Relaxed structures from a DFT study of the reaction O-H* + O-In(OH)2* → (O)2In(OH)* + H2O (condensation; following O-H* + InMe3 → O-InMe2* + CH4 and then O-InMe2* + H2O → O-InMe(OH)* + CH4 and then O-InMe(OH)* + H2O → O-In(OH)2* + CH4; the grafted In is bonded to one O and two OH of the surface) on hydroxylated α-Al2O3(0001), with 15.3 bridging OH per nm²

They can include metastable forms, forms that only their symmetry keeps from distorting, and reference structures, such as a clean host or a free molecule. Many lattices were held, and may come from another functional. Learned potentials proposed many of the starting structures, and made any amorphous part.

A slab (49 Al, 20 H, 1 In and 85 O atoms), relaxed in r2SCAN+rVV10 with the first 35 atoms held:
155
Lattice="12.5758 0 0 -6.2879 10.891 0 0 0 22.5" pbc="T T F"
Al 0.001 0 6
Al 8.085 1.556 6
Al 3.594 3.112 6
Al -0.897 4.668 6
Al 7.187 6.224 6
Al 2.696 7.78 6
Al -1.796 9.335 6
O 11.002 0.59 6.137
O 1.299 1.069 6.137
O 3.871 1.453 6.137
O 6.511 2.146 6.137
O 9.383 2.625 6.137
O -0.621 3.009 6.137
O 2.019 3.702 6.137
O 4.892 4.181 6.137
O 7.464 4.565 6.137
O -2.472 5.258 6.137
O 0.401 5.737 6.137
O 2.972 6.121 6.137
O 5.612 6.814 6.137
O -4.091 7.293 6.137
O -1.519 7.677 6.137
O 1.121 8.369 6.137
O 3.994 8.848 6.137
O 6.565 9.233 6.137
O -3.37 9.925 6.137
O -0.498 10.404 6.137
O 2.074 10.788 6.137
Al 5.39 1.038 7.002
Al 0.899 2.594 7.002
Al 8.984 4.149 7.002
Al 4.492 5.705 7.002
Al 0.001 7.261 7.002
Al -4.49 8.817 7.002
Al 3.594 10.373 7.002
Al 2.694 0.518 7.279
Al 10.78 2.074 7.279
Al 6.291 3.631 7.278
Al 1.796 5.188 7.278
Al -2.694 6.743 7.277
Al 5.39 8.298 7.281
Al 0.9 9.854 7.278
O 4.275 0.069 8.28
O 6.788 0.559 8.277
O 9.6 0.931 8.277
O -0.213 1.62 8.278
O 2.297 2.116 8.28
O 5.11 2.489 8.28
O 7.869 3.177 8.279
O 10.379 3.669 8.274
O 0.617 4.042 8.279
O 3.38 4.731 8.28
O 5.889 5.224 8.28
O 8.7 5.599 8.277
O -1.12 6.292 8.269
O 1.4 6.784 8.275
O 4.21 7.154 8.28
O 6.971 7.845 8.28
O -3.095 8.34 8.276
O -0.285 8.714 8.275
O 2.481 9.402 8.279
O 4.991 9.892 8.278
O -4.774 10.267 8.278
Al 8.09 1.552 9.15
Al 3.598 3.109 9.145
Al -0.907 4.668 9.149
Al -1.799 9.336 9.149
Al 7.191 6.222 9.151
Al 2.698 7.782 9.163
Al -6.287 10.888 9.151
Al 5.393 1.034 9.607
Al 0.894 2.593 9.608
Al 8.982 4.148 9.61
Al 4.497 5.706 9.605
Al -0.009 7.276 9.593
Al -4.495 8.816 9.609
Al 3.593 10.365 9.612
O 0.183 5.634 10.414
O 8.362 0.118 10.459
O 11.189 0.475 10.465
O 1.117 0.967 10.465
O 3.87 1.676 10.458
O 6.699 2.031 10.463
O 9.197 2.516 10.462
O -0.626 3.227 10.451
O 2.218 3.597 10.472
O 4.702 4.079 10.482
O 7.463 4.788 10.462
O -2.288 5.136 10.47
O 2.976 6.326 10.456
O 5.8 6.699 10.467
O 8.3 7.184 10.462
O -1.523 7.901 10.456
O 1.308 8.253 10.455
O 3.802 8.733 10.471
O 6.565 9.458 10.463
O -3.186 9.812 10.465
O -0.683 10.296 10.461
Al 1.734 5.209 11.284
Al 2.697 0.512 11.383
Al 10.781 2.073 11.383
Al 6.303 3.625 11.385
Al -2.687 6.73 11.381
Al 5.387 8.297 11.387
Al 0.908 9.842 11.379
Al 12.556 0.025 11.721
Al 8.066 1.568 11.717
Al 3.589 3.112 11.711
Al -0.891 4.668 11.739
Al 7.169 6.245 11.719
Al -1.816 9.349 11.716
Al 2.653 7.758 11.763
O 6.944 0.433 12.605
H 4.838 0.587 12.635
O 9.608 1.096 12.561
O -0.42 1.55 12.621
O 2.476 2 12.63
H 0.309 2.199 12.649
O 5.133 2.639 12.553
O 7.669 3.092 12.624
O -2.036 3.551 12.615
O 0.647 4.219 12.564
O 6.047 5.105 12.611
O 8.711 5.766 12.566
O -1.299 6.216 12.615
O 1.556 6.622 12.58
H -0.542 6.834 12.585
O 4.23 7.311 12.57
O 6.768 7.766 12.623
O -2.937 8.215 12.604
H 7.522 8.38 12.645
O -0.273 8.872 12.557
O 2.27 9.309 12.63
O 5.145 9.779 12.608
H 3.033 9.914 12.644
O -4.765 10.442 12.568
O -2.213 10.873 12.621
H 8.429 3.701 12.65
O 3.256 4.622 12.727
H 4.003 5.259 12.701
H 7.353 0.141 13.425
H 2.917 1.667 13.418
H -1.616 3.254 13.429
H 6.452 4.817 13.434
H -2.53 7.927 13.426
H 5.542 9.493 13.436
H 9.777 1.359 13.467
H 5.312 2.871 13.465
H 8.868 6.039 13.471
H 4.386 7.584 13.476
H -0.095 9.13 13.462
H -4.612 10.72 13.472
In 1.609 5.217 14.044
O 1.925 5.044 15.992
H 1.336 5.608 16.504

A slab (49 Al, 20 H, 1 In and 85 O atoms), relaxed in r2SCAN+rVV10 with the first 35 atoms held:
155
Lattice="12.5758 0 0 -6.2879 10.891 0 0 0 22.5" pbc="T T F"
Al 0.001 0 6
Al 8.085 1.556 6
Al 3.594 3.112 6
Al -0.897 4.668 6
Al 7.187 6.224 6
Al 2.696 7.78 6
Al -1.796 9.335 6
O 11.002 0.59 6.137
O 1.299 1.069 6.137
O 3.871 1.453 6.137
O 6.511 2.146 6.137
O 9.383 2.625 6.137
O -0.621 3.009 6.137
O 2.019 3.702 6.137
O 4.892 4.181 6.137
O 7.464 4.565 6.137
O -2.472 5.258 6.137
O 0.401 5.737 6.137
O 2.972 6.121 6.137
O 5.612 6.814 6.137
O -4.091 7.293 6.137
O -1.519 7.677 6.137
O 1.121 8.369 6.137
O 3.994 8.848 6.137
O 6.565 9.233 6.137
O -3.37 9.925 6.137
O -0.498 10.404 6.137
O 2.074 10.788 6.137
Al 5.39 1.038 7.002
Al 0.899 2.594 7.002
Al 8.984 4.149 7.002
Al 4.492 5.705 7.002
Al 0.001 7.261 7.002
Al -4.49 8.817 7.002
Al 3.594 10.373 7.002
Al 2.694 0.519 7.279
Al 10.78 2.074 7.279
Al 6.291 3.631 7.278
Al 1.796 5.188 7.278
Al -2.694 6.743 7.277
Al 5.39 8.298 7.281
Al 0.9 9.854 7.278
O 4.275 0.069 8.28
O 6.788 0.559 8.276
O 9.6 0.931 8.277
O -0.214 1.62 8.278
O 2.297 2.116 8.279
O 5.109 2.489 8.28
O 7.869 3.177 8.279
O 10.379 3.669 8.274
O 0.617 4.042 8.279
O 3.38 4.731 8.279
O 5.89 5.225 8.28
O 8.7 5.599 8.277
O -1.12 6.292 8.269
O 1.4 6.784 8.275
O 4.209 7.154 8.28
O 6.971 7.845 8.28
O -3.095 8.34 8.276
O -0.285 8.713 8.275
O 2.481 9.402 8.279
O 4.991 9.892 8.278
O -4.774 10.268 8.278
Al 8.09 1.553 9.149
Al 3.598 3.109 9.144
Al -0.907 4.668 9.148
Al -1.799 9.336 9.149
Al 7.191 6.222 9.151
Al 2.698 7.782 9.164
Al -6.287 10.888 9.151
Al 5.393 1.034 9.607
Al 0.894 2.593 9.607
Al 8.982 4.148 9.61
Al 4.497 5.706 9.604
Al -0.008 7.275 9.594
Al -4.495 8.816 9.609
Al 3.593 10.365 9.612
O 0.186 5.633 10.417
O 8.362 0.118 10.459
O 11.189 0.476 10.465
O 1.117 0.968 10.466
O 3.87 1.676 10.458
O 6.698 2.031 10.463
O 9.196 2.516 10.462
O -0.626 3.227 10.451
O 2.217 3.595 10.472
O 4.703 4.079 10.479
O 7.463 4.788 10.461
O -2.288 5.136 10.469
O 2.976 6.328 10.456
O 5.8 6.7 10.466
O 8.3 7.185 10.462
O -1.524 7.901 10.455
O 1.307 8.253 10.456
O 3.802 8.734 10.471
O 6.565 9.459 10.463
O -3.186 9.812 10.465
O -0.684 10.296 10.461
Al 1.739 5.209 11.288
Al 2.697 0.513 11.382
Al 10.78 2.073 11.382
Al 6.302 3.627 11.384
Al -2.687 6.73 11.381
Al 5.387 8.298 11.387
Al 0.908 9.842 11.38
Al 12.556 0.026 11.722
Al 8.065 1.568 11.718
Al 3.588 3.113 11.71
Al -0.892 4.669 11.737
Al 7.169 6.246 11.718
Al -1.816 9.349 11.716
Al 2.653 7.759 11.764
O 6.942 0.434 12.604
H 4.841 0.585 12.634
O 9.607 1.097 12.56
O -0.42 1.551 12.622
O 2.478 2.001 12.635
H 0.309 2.2 12.645
O 5.132 2.643 12.555
O 7.668 3.093 12.624
O -2.039 3.552 12.613
H 8.428 3.702 12.649
O 0.643 4.217 12.568
O 6.047 5.107 12.61
O 8.71 5.767 12.566
O -1.3 6.217 12.613
O 1.559 6.622 12.586
H -0.546 6.837 12.587
O 4.23 7.312 12.57
O 6.768 7.767 12.623
O -2.937 8.216 12.604
H 7.523 8.381 12.645
O -0.273 8.873 12.555
O 2.27 9.31 12.629
O 5.146 9.78 12.609
H 3.032 9.916 12.644
O -4.764 10.444 12.567
O -2.213 10.874 12.621
O 3.249 4.628 12.712
H 3.996 5.266 12.687
H 7.344 0.142 13.427
H 2.935 1.659 13.41
H -1.619 3.253 13.425
H 6.453 4.819 13.433
H -2.532 7.929 13.428
H 5.543 9.491 13.436
H 9.774 1.356 13.467
H 5.308 2.882 13.465
H 8.868 6.04 13.47
H 4.385 7.584 13.476
H -0.09 9.116 13.462
H -4.609 10.719 13.471
In 1.595 5.222 14.048
O 1.903 5.178 16.003
H 1.401 4.473 16.424

A slab (49 Al, 20 H, 1 In and 85 O atoms), relaxed in r2SCAN+rVV10 with the first 35 atoms held:
155
Lattice="12.5758 0 0 -6.2879 10.891 0 0 0 22.5" pbc="T T F"
Al 0.001 0 6
Al 8.085 1.556 6
Al 3.594 3.112 6
Al -0.897 4.668 6
Al 7.187 6.224 6
Al 2.696 7.78 6
Al -1.796 9.335 6
O 11.002 0.59 6.137
O 1.299 1.069 6.137
O 3.871 1.453 6.137
O 6.511 2.146 6.137
O 9.383 2.625 6.137
O -0.621 3.009 6.137
O 2.019 3.702 6.137
O 4.892 4.181 6.137
O 7.464 4.565 6.137
O -2.472 5.258 6.137
O 0.401 5.737 6.137
O 2.972 6.121 6.137
O 5.612 6.814 6.137
O -4.091 7.293 6.137
O -1.519 7.677 6.137
O 1.121 8.369 6.137
O 3.994 8.848 6.137
O 6.565 9.233 6.137
O -3.37 9.925 6.137
O -0.498 10.404 6.137
O 2.074 10.788 6.137
Al 5.39 1.038 7.002
Al 0.899 2.594 7.002
Al 8.984 4.149 7.002
Al 4.492 5.705 7.002
Al 0.001 7.261 7.002
Al -4.49 8.817 7.002
Al 3.594 10.373 7.002
Al 2.695 0.519 7.279
Al 10.78 2.074 7.279
Al 6.291 3.631 7.278
Al 1.797 5.188 7.277
Al -2.694 6.743 7.277
Al 5.39 8.298 7.281
Al 0.9 9.854 7.278
O 4.276 0.069 8.281
O 6.788 0.559 8.277
O 9.601 0.931 8.277
O -0.213 1.62 8.279
O 2.297 2.116 8.28
O 5.109 2.489 8.28
O 7.869 3.177 8.279
O 10.379 3.669 8.275
O 0.617 4.042 8.279
O 3.38 4.731 8.28
O 5.89 5.224 8.28
O 8.7 5.599 8.277
O -1.12 6.292 8.269
O 1.4 6.784 8.274
O 4.21 7.154 8.279
O 6.971 7.845 8.28
O -3.095 8.34 8.276
O -0.285 8.713 8.275
O 2.482 9.402 8.278
O 4.992 9.892 8.278
O -4.774 10.268 8.278
Al 8.09 1.553 9.15
Al 3.598 3.109 9.145
Al -0.906 4.668 9.148
Al 7.191 6.222 9.151
Al 2.698 7.782 9.162
Al -1.799 9.335 9.15
Al -6.287 10.888 9.151
Al 5.393 1.034 9.607
Al 0.894 2.593 9.608
Al 8.982 4.148 9.61
Al 4.497 5.707 9.604
Al -0.008 7.275 9.594
Al -4.494 8.816 9.609
Al 3.593 10.366 9.612
O 0.186 5.633 10.416
O 8.362 0.119 10.459
O 11.19 0.476 10.465
O 1.118 0.968 10.466
O 3.87 1.677 10.459
O 6.698 2.032 10.463
O 9.196 2.517 10.463
O -0.625 3.227 10.453
O 2.217 3.596 10.473
O 4.702 4.08 10.481
O 7.463 4.788 10.461
O -2.287 5.136 10.47
O 2.976 6.328 10.454
O 5.8 6.7 10.467
O 8.301 7.185 10.462
O -1.524 7.9 10.455
O 1.31 8.255 10.452
O 3.804 8.735 10.471
O 6.566 9.459 10.463
O -3.186 9.812 10.466
O -0.684 10.295 10.463
Al 1.74 5.211 11.289
Al 2.698 0.513 11.381
Al 10.78 2.073 11.383
Al 6.302 3.627 11.384
Al -2.687 6.73 11.381
Al 5.388 8.297 11.387
Al 0.908 9.842 11.379
Al 12.556 0.026 11.721
Al 8.065 1.568 11.718
Al 3.587 3.116 11.712
Al -0.891 4.668 11.737
Al 7.169 6.246 11.719
Al -1.814 9.348 11.719
Al 2.655 7.762 11.759
O 6.94 0.435 12.601
H 4.845 0.582 12.634
O 9.607 1.096 12.561
O -0.419 1.55 12.623
O 2.479 2 12.634
H 0.31 2.199 12.648
O 5.131 2.644 12.556
O 7.668 3.093 12.624
O -2.038 3.551 12.614
H 8.428 3.702 12.649
O 0.644 4.22 12.573
O 6.048 5.107 12.611
O 8.711 5.766 12.566
O -1.298 6.216 12.614
O 1.555 6.63 12.576
H -0.544 6.836 12.579
O 4.23 7.312 12.569
O 6.768 7.767 12.623
O -2.936 8.215 12.605
H 7.524 8.381 12.644
O -0.268 8.868 12.55
O 2.27 9.311 12.628
O 5.146 9.78 12.609
H 3.031 9.918 12.645
O -4.763 10.443 12.567
O -2.212 10.874 12.622
O 3.243 4.63 12.717
H 3.988 5.269 12.693
H 7.332 0.14 13.428
H 2.939 1.654 13.406
H -1.619 3.255 13.427
H 6.457 4.818 13.432
H -2.534 7.928 13.43
H 5.543 9.49 13.436
H 9.775 1.354 13.468
H 5.314 2.881 13.465
H 8.869 6.038 13.471
H 4.382 7.582 13.476
H -0.061 9.057 13.466
H -4.609 10.717 13.471
In 1.58 5.244 14.048
O 1.821 5.357 16.01
H 1.58 4.537 16.452

A slab (49 Al, 20 H, 1 In and 85 O atoms), relaxed in r2SCAN+rVV10 with the first 35 atoms held:
155
Lattice="12.5758 0 0 -6.2879 10.891 0 0 0 22.5" pbc="T T F"
Al 0.001 0 6
Al 8.085 1.556 6
Al 3.594 3.112 6
Al -0.897 4.668 6
Al 7.187 6.224 6
Al 2.696 7.78 6
Al -1.796 9.335 6
O 11.002 0.59 6.137
O 1.299 1.069 6.137
O 3.871 1.453 6.137
O 6.511 2.146 6.137
O 9.383 2.625 6.137
O -0.621 3.009 6.137
O 2.019 3.702 6.137
O 4.892 4.181 6.137
O 7.464 4.565 6.137
O -2.472 5.258 6.137
O 0.401 5.737 6.137
O 2.972 6.121 6.137
O 5.612 6.814 6.137
O -4.091 7.293 6.137
O -1.519 7.677 6.137
O 1.121 8.369 6.137
O 3.994 8.848 6.137
O 6.565 9.233 6.137
O -3.37 9.925 6.137
O -0.498 10.404 6.137
O 2.074 10.788 6.137
Al 5.39 1.038 7.002
Al 0.899 2.594 7.002
Al 8.984 4.149 7.002
Al 4.492 5.705 7.002
Al 0.001 7.261 7.002
Al -4.49 8.817 7.002
Al 3.594 10.373 7.002
Al 2.695 0.519 7.279
Al 10.78 2.074 7.279
Al 6.291 3.631 7.278
Al 1.797 5.188 7.277
Al -2.694 6.742 7.277
Al 5.39 8.298 7.281
Al 0.9 9.854 7.278
O 4.276 0.069 8.28
O 6.788 0.559 8.277
O 9.6 0.931 8.277
O -0.214 1.62 8.278
O 2.297 2.116 8.279
O 5.109 2.489 8.28
O 7.869 3.177 8.279
O 10.379 3.669 8.274
O 0.617 4.042 8.278
O 3.38 4.731 8.28
O 5.889 5.224 8.28
O 8.7 5.599 8.277
O -1.12 6.292 8.269
O 1.4 6.784 8.275
O 4.209 7.153 8.28
O 6.971 7.845 8.28
O -3.095 8.339 8.276
O -0.285 8.714 8.275
O 2.481 9.401 8.279
O 4.991 9.892 8.278
O -4.774 10.267 8.278
Al 8.09 1.553 9.15
Al 3.598 3.109 9.144
Al -0.907 4.668 9.149
Al -1.799 9.336 9.149
Al 7.191 6.222 9.151
Al 2.698 7.782 9.163
Al -6.287 10.888 9.151
Al 5.393 1.034 9.607
Al 0.894 2.593 9.608
Al 8.982 4.148 9.61
Al 4.496 5.706 9.605
Al -0.008 7.275 9.594
Al -4.495 8.815 9.609
Al 3.593 10.366 9.612
O 0.186 5.633 10.416
O 8.362 0.118 10.46
O 11.189 0.475 10.465
O 1.117 0.967 10.465
O 3.87 1.676 10.458
O 6.698 2.031 10.463
O 9.196 2.516 10.462
O -0.626 3.227 10.451
O 2.218 3.596 10.47
O 4.702 4.079 10.481
O 7.463 4.788 10.462
O -2.288 5.136 10.469
O 2.975 6.327 10.457
O 5.8 6.699 10.467
O 8.3 7.184 10.462
O -1.523 7.901 10.456
O 1.307 8.254 10.456
O 3.802 8.734 10.471
O 6.565 9.458 10.462
O -3.186 9.812 10.465
O -0.684 10.296 10.462
Al 1.738 5.207 11.288
Al 2.696 0.513 11.383
Al 10.781 2.073 11.383
Al 6.302 3.626 11.385
Al -2.686 6.729 11.381
Al 5.387 8.297 11.385
Al 0.907 9.842 11.38
Al 12.555 0.026 11.721
Al 8.066 1.568 11.718
Al 3.587 3.112 11.711
Al -0.891 4.668 11.738
Al 7.169 6.245 11.719
Al -1.816 9.349 11.715
Al 2.653 7.76 11.762
O 6.943 0.434 12.605
H 4.838 0.587 12.635
O 9.607 1.096 12.561
O -0.421 1.55 12.62
O 2.475 2.001 12.63
H 0.307 2.199 12.649
O 5.131 2.641 12.554
O 7.668 3.093 12.624
O -2.038 3.551 12.613
H 8.429 3.702 12.649
O 0.645 4.217 12.565
O 6.047 5.106 12.612
O 8.711 5.766 12.566
O -1.298 6.216 12.615
O 1.555 6.626 12.584
H -0.543 6.835 12.586
O 4.23 7.31 12.569
O 6.767 7.766 12.623
O -2.938 8.215 12.603
H 7.523 8.38 12.645
O -0.273 8.873 12.557
O 2.271 9.31 12.631
O 5.146 9.778 12.608
H 3.033 9.917 12.643
O -4.765 10.443 12.568
O -2.214 10.873 12.621
O 3.245 4.625 12.718
H 3.99 5.265 12.695
H 7.349 0.142 13.426
H 2.916 1.668 13.417
H -1.623 3.259 13.43
H 6.455 4.816 13.433
H -2.534 7.929 13.427
H 5.548 9.492 13.433
H 9.777 1.358 13.467
H 5.311 2.873 13.466
H 8.871 6.034 13.471
H 4.389 7.59 13.471
H -0.097 9.125 13.464
H -4.612 10.721 13.472
In 1.587 5.222 14.047
O 1.796 5.024 16.006
H 1.726 5.87 16.46

A slab (49 Al, 20 H, 1 In and 85 O atoms), relaxed in r2SCAN+rVV10 with the first 35 atoms held:
155
Lattice="12.5758 0 0 -6.2879 10.891 0 0 0 22.5" pbc="T T F"
Al 0.001 0 6
Al 8.085 1.556 6
Al 3.594 3.112 6
Al -0.897 4.668 6
Al 7.187 6.224 6
Al 2.696 7.78 6
Al -1.796 9.335 6
O 11.002 0.59 6.137
O 1.299 1.069 6.137
O 3.871 1.453 6.137
O 6.511 2.146 6.137
O 9.383 2.625 6.137
O -0.621 3.009 6.137
O 2.019 3.702 6.137
O 4.892 4.181 6.137
O 7.464 4.565 6.137
O -2.472 5.258 6.137
O 0.401 5.737 6.137
O 2.972 6.121 6.137
O 5.612 6.814 6.137
O -4.091 7.293 6.137
O -1.519 7.677 6.137
O 1.121 8.369 6.137
O 3.994 8.848 6.137
O 6.565 9.233 6.137
O -3.37 9.925 6.137
O -0.498 10.404 6.137
O 2.074 10.788 6.137
Al 5.39 1.038 7.002
Al 0.899 2.594 7.002
Al 8.984 4.149 7.002
Al 4.492 5.705 7.002
Al 0.001 7.261 7.002
Al -4.49 8.817 7.002
Al 3.594 10.373 7.002
Al 2.693 0.52 7.278
Al 10.782 2.075 7.282
Al 6.288 3.63 7.276
Al 1.796 5.188 7.282
Al -2.693 6.74 7.277
Al 5.389 8.3 7.278
Al 0.902 9.854 7.277
O 4.276 0.065 8.281
O 6.786 0.557 8.278
O 9.599 0.936 8.276
O -0.212 1.626 8.281
O 2.296 2.116 8.278
O 5.103 2.484 8.277
O 7.869 3.176 8.28
O 10.381 3.672 8.278
O 0.618 4.047 8.284
O 3.373 4.735 8.28
O 5.888 5.223 8.272
O 8.697 5.598 8.275
O -1.114 6.292 8.279
O 1.4 6.787 8.275
O 4.209 7.154 8.277
O 6.972 7.845 8.277
O -3.094 8.334 8.276
O -0.283 8.713 8.274
O 2.483 9.405 8.277
O 4.996 9.897 8.273
O -4.773 10.268 8.279
Al 3.585 3.113 9.141
Al 7.181 6.216 9.139
Al -1.793 9.328 9.138
Al 0 0.006 9.158
Al 8.09 1.554 9.15
Al -0.895 4.669 9.161
Al 2.698 7.781 9.155
Al 5.388 1.033 9.601
Al 0.891 2.608 9.626
Al 8.986 4.142 9.603
Al 4.476 5.713 9.609
Al 0.013 7.264 9.604
Al -4.501 8.814 9.597
Al 3.601 10.379 9.607
O 4.709 4.069 10.438
O 5.806 6.699 10.449
O -3.18 9.801 10.449
O 8.366 0.132 10.456
O 11.188 0.482 10.459
O 1.123 0.97 10.471
O 3.864 1.671 10.466
O 6.691 2.028 10.457
O 9.19 2.529 10.482
O -0.628 3.24 10.468
O 2.202 3.585 10.498
O 7.461 4.777 10.464
O -2.294 5.148 10.46
O 0.215 5.658 10.47
O 2.974 6.351 10.471
O 8.295 7.176 10.457
O -1.517 7.901 10.46
O 1.311 8.278 10.453
O 3.825 8.747 10.452
O 6.574 9.46 10.459
O -0.682 10.292 10.469
Al 2.698 0.492 11.342
Al -2.71 6.731 11.341
Al 10.785 2.078 11.435
Al 6.269 3.615 11.363
Al 5.418 8.299 11.389
Al 0.92 9.855 11.365
Al 1.796 5.23 11.497
Al 12.539 0.032 11.737
Al 8.055 1.583 11.717
Al 3.595 3.16 11.688
Al -0.864 4.711 11.727
Al 7.148 6.224 11.701
Al 2.734 7.822 11.719
Al -1.817 9.338 11.7
O 5.103 2.632 12.543
O 4.271 7.319 12.535
O -4.749 10.466 12.548
O 6.923 0.428 12.596
H 4.856 0.572 12.608
O 9.561 1.132 12.597
O -0.489 1.489 12.621
O 7.59 3.082 12.638
O 0.621 4.405 12.627
O 3.201 4.636 12.623
O 6.014 5.102 12.577
O 8.684 5.698 12.59
O -1.41 6.224 12.606
O 6.802 7.745 12.617
O -2.976 8.221 12.58
H 7.567 8.347 12.618
O -0.282 8.837 12.602
O 2.284 9.348 12.599
O 5.15 9.752 12.591
H 3.019 9.986 12.645
O -2.206 10.867 12.609
O 2.535 1.993 12.696
O -1.938 3.571 12.671
H 8.204 3.825 12.673
H 3.921 5.284 12.698
O 1.695 6.721 12.654
H -0.775 6.95 12.656
H 9.846 4.095 12.838
H 0.888 7.132 12.961
H 7.355 0.162 13.414
H 3.092 1.598 13.384
H 5.285 2.903 13.444
H 6.332 4.855 13.449
H -2.617 7.953 13.431
H 9.788 1.457 13.47
H 8.809 6.094 13.457
H 4.378 7.509 13.467
H -0.17 9.24 13.467
H 5.477 9.501 13.458
H -4.529 10.554 13.476
In 0.701 2.722 13.657
O 1.149 2.192 15.533
H 1.404 2.946 16.073
